Simulation summary

Crystal	Symmetry	System	Method	Remark	Result
Sn4Ge3	C2/m	-1.2% biaxial strain in the (010) plane	PBE	doubtful	energy difference ΔE with respect to the unstrained lattice 1.285 meV atom⁻¹
monoclinic TaNb$_{2}$W$_{3}$C$_{5}$	Cm	under biaxial strain of -1% in the (010) plane	MACE-MPA-0 (machine-learned potential)	-	energy difference ΔE with respect to the unstrained lattice 3.364 meV atom⁻¹; avg. in-plane stress (+ = tension) -4.620 GPa
W4S3Se5	Cm	+1.5% uniaxial strain along [010]	PBE+D3(BJ)	-	energy difference ΔE with respect to the unstrained lattice 2.554 meV atom⁻¹; tension-positive uniaxial stress 2.971 GPa
orthorhombic MnPtTe$_{2}$	Imm2	under biaxial strain of +2.4% in the (001) plane	PET-OMat-S (machine-learned potential)	-	energy difference ΔE with respect to the unstrained lattice 6.206 meV atom⁻¹; avg. in-plane stress (+ = tension) 1.787 GPa
w-InN	-	under uniaxial strain of +1.6% in the [0001] direction	PBEsol+D3(BJ)	-	energy difference ΔE with respect to the unstrained lattice 2.052 meV atom⁻¹; tension-positive uniaxial stress 2.859 GPa
marcasite-type RuAs2	Pnnm	+1% biaxial strain in the (001) plane	PBE	-	energy difference ΔE with respect to the unstrained lattice 3.993 meV atom⁻¹; avg. in-plane stress (+ = tension) 3.743 GPa
trigonal InAl$_{7}$N$_{8}$	P3m1	under biaxial strain of -2% in the (10-10) plane	MACE-MPA-0+D3(BJ) (machine-learned potential)	-	energy difference ΔE with respect to the unstrained lattice 9.707 meV atom⁻¹; avg. in-plane stress (+ = tension) -7.371 GPa
trigonal In$_{2}$Ga$_{2}$SSe$_{3}$	P3m1	-1.5% biaxial (0001) strain at constant perpendicular cell length	PET-OMat-S+D3(BJ) (machine-learned potential)	-	energy difference ΔE with respect to the unstrained lattice 3.937 meV atom⁻¹; avg. in-plane stress (+ = tension) -1.694 GPa